First-principles data

Formula; System; Theory; Largest angle subtended at Ge by Cl and F [°]
gaseous GeFCl3⁻; doublet, anion of: trichlorofluorogermane; ωB97X-D3(BJ); 100